First-principles data

According to optB88-vdW, a (1 0 0) slab of orthorhombic Bi2SnAu (space group No. 59) (3.9 Å film) has a calculated VBM–CBM gap of 0.00 eV.